In3GaTe4 in P3m1, -3% biaxial strain in the (0001) plane, other dimensions held by r2SCAN+D3(BJ) -> average nearest-neighbor distance 2.723 Å, d$_{min}$(Ga–first shell) 2.594 Å, longest Ga–X distance (X = first-shell neighbor) 2.681 Å
YScB2O6 in R-3 by GGA-PBE -> effective mass of electrons 1.80 m0